* the aqueous cleavage of the Al-Sb bond of Al(OH)2(H2O)-SbH2 (a cluster model of AlSb) by OH⁻, 3 further explicit waters, etchant at 1 mol/L, hydrolysis: PBE0-D3(BJ)/SMD//B3LYP-D4 (remark: this method missed its lab check; includes the metal's uptake of water; the metal may hold too few waters) free energy of the pre-reaction complex with respect to the isolated reactants at 25 °C -65.2 kJ/mol, Gibbs energy of the first transition state relative to the separated reactants (Al-Sb breaks, 25 °C) -55.8 kJ/mol, Gibbs energy of the intermediate relative to the separated reactants (with the bond broken and no new group other than water on the metal, 25 °C) -70.2 kJ/mol, ΔG(separated reactants → TS2) at 25 °C (H transfer) -62.9 kJ/mol, Gibbs energy ΔG of the post-reactive complex relative to the reactants at infinite separation (25 °C) -119.7 kJ/mol
* solution-phase Si-Si bond oxidation of Si(OH)₃-SiH₃ (Si cluster model, oxidizer: H₂O₂, solvent: water), 1 M etchant, +6 explicit H2O, multi-step oxidation: LC-ωPBE-D3(BJ)/SMD//B3LYP-D4 (remark: this method missed its lab check) free energy of the pre-reaction complex with respect to the isolated reactants at 25 °C 15.1 kJ/mol, relative Gibbs energy of the intermediate adduct (25 °C, separated reactants taken as zero) 72.5 kJ/mol, Gibbs free energy of TS2 (Si–O bond formation, Si–Si and O–O bond cleavage, 2 H transfers) relative to the separated reactants at 25 °C 115.2 kJ/mol, Gibbs energy ΔG of the post-reactive complex relative to the reactants at infinite separation (25 °C) -525.1 kJ/mol
* splitting of the silicon model compound Si(OH)₃-SiH₃ at the Si-Si bond by HF in water, no further explicit waters, etchant at 1 mol/L, direct path with no adduct: ωB97M-V/SMD//B3LYP-D4 (remark: this method missed its lab check) free energy of the pre-reaction complex with respect to the isolated reactants at 25 °C 6.8 kJ/mol, Gibbs energy of the transition state relative to the separated reactants (Si-F forms, Si-Si breaks and H transfer, 25 °C) 163.3 kJ/mol, Gibbs energy ΔG of the post-reactive complex relative to the reactants at infinite separation (25 °C) -138.6 kJ/mol
* hydrolytic cleavage of the tantalum–oxygen bond of the Ta₂O₅ model compound TaO(OH)₂-OTaO(OH)₂ by H₃O⁺ in aqueous acid, reactants plus 2 explicit H2O, etchant conc. 1 M, hydrolysis route: LC-ωPBE-D3(BJ)/SMD//B3LYP-D4 (remark: this method missed its lab check; includes the metal's uptake of water; the metal may hold too few waters; forms with a further bridge, which can be much lower, were left out) free energy of the pre-reaction complex with respect to the isolated reactants at 25 °C -61.4 kJ/mol, Gibbs free energy of activation for Ta–O bond cleavage at 25 °C relative to the separated reactants 7.0 kJ/mol, Gibbs energy ΔG of the post-reactive complex relative to the reactants at infinite separation (25 °C) -30.6 kJ/mol
* the aqueous cleavage of the Si-Cl bond of Si(SiH3)3-Cl (a cluster model of silicon after a halogen's etch) by NH3, 3 further explicit waters, etchant at 1 mol/L, associative path: PBE0-D3(BJ)/SMD//B3LYP-D4 (remark: this method missed its lab check) free energy of the pre-reaction complex with respect to the isolated reactants at 25 °C 27.7 kJ/mol, Gibbs free energy of the first transition state (Si-N bond formation) relative to the separated reactants at 25 °C 44.3 kJ/mol, relative Gibbs energy of the intermediate adduct (25 °C, separated reactants taken as zero) 8.7 kJ/mol
* aqueous-phase hydrolytic cleavage of the Si–Cl bond of SiCl₃-Cl with H₃O⁺ as the acid, 3 additional explicit water molecules, 1 M etchant, associative mechanism: ωB97M-V/C-PCM//B3LYP-D4 (remark: this method missed its lab check; probably too high, as the hydronium must stay beside the bond) free energy of the pre-reaction complex with respect to the isolated reactants at 25 °C 53.7 kJ/mol, Gibbs free energy of the first transition state (Si-O bond formation) relative to the separated reactants at 25 °C 89.7 kJ/mol, relative Gibbs energy of the intermediate adduct (25 °C, separated reactants taken as zero) 85.3 kJ/mol, free energy at 25 °C of the transition state TS2 for Si–Cl cleavage with 2-fold H transfer relative to the reactants at infinite separation 102.1 kJ/mol, Gibbs energy ΔG of the post-reactive complex relative to the reactants at infinite separation (25 °C) 44.7 kJ/mol
* the aqueous cleavage of the Hf-O bond of Hf(OH)3-OSi(OH)3 (a cluster model of a silicate of Hf) by HF with H3O⁺, 3 further explicit waters, etchant at 1 mol/L, its parts already together, a path on which the metal first binds the new group: ωB97M-V/C-PCM//B3LYP-D4 (remark: this method missed its lab check; includes the metal's uptake of water; the metal may hold too few waters; forms with a further bridge, which can be much lower, were left out) free energy of the pre-reaction complex with respect to the isolated reactants at 25 °C -101.0 kJ/mol, Gibbs free energy of the first transition state (Hf-F bond formation) relative to the separated reactants at 25 °C -74.1 kJ/mol, relative Gibbs energy of intermediate 1 (bond intact, new group other than H2O on the metal center, 25 °C, separated reactants = 0) -163.6 kJ/mol, ΔG(separated reactants → TS2) at 25 °C (H transfer) -109.7 kJ/mol, Gibbs energy of the 2nd intermediate with respect to the infinitely separated reactants at 25 °C (bond retained, new group other than water coordinated to the metal) -122.0 kJ/mol, Gibbs energy ΔG of the Hf–O bond-breaking transition state TS3 at 25 °C referenced to infinitely separated reactants -86.8 kJ/mol
* the aqueous oxidation of the Si-Si bond of SiH2-SiH2 in the ring SiH2(SiH2)3 (a cluster model of amorphous silicon) by HO2⁻, 3 further explicit waters, etchant at 1 mol/L, multistep oxidation: ωB97M-V/C-PCM//B3LYP-D4 (remark: this method missed its lab check) free energy of the pre-reaction complex with respect to the isolated reactants at 25 °C 15.3 kJ/mol, Gibbs free energy of the first transition state (Si-O bond formation) relative to the separated reactants at 25 °C 18.7 kJ/mol, IM1 Gibbs energy minus the sum of the isolated reactant Gibbs energies (bond unbroken, T = 25 °C) -6.5 kJ/mol, ΔG(separated reactants → TS2) for Si–Si bond cleavage at 25 °C 3.4 kJ/mol, ΔG of IM2 relative to isolated reactants at 25 °C (bond broken, vacated site empty) -23.2 kJ/mol, Gibbs energy of the third transition state relative to the separated reactants (Si-O forms and O-O breaks, 25 °C) 16.0 kJ/mol